Compound, Symmetry, Case, Theory, Calculated smallest direct gap [eV], measured
orthorhombic SiCN2H5BrCl2, Pmm2, at 1.5 GPa, DFT-r2SCAN, 1.157, -
cubic NaBr, Fm-3m, on the lattice of NaCl, DFT-HSE06, 5.938, "unstrained NaBr (NaCl structure, Fm-3m): band gap = 7.5 eV"
rhombohedral AlAuAsCl, R3m, -, GW (G0W0 from PBE), 1.830, -
rhombohedral GaInO3, R-3, at 4 GPa, HSE06@PBE, 3.658, "GaInO3 (β-Ga2O3 type, C2/m) at ambient pressure: band gap = 3.3 eV (approximate)"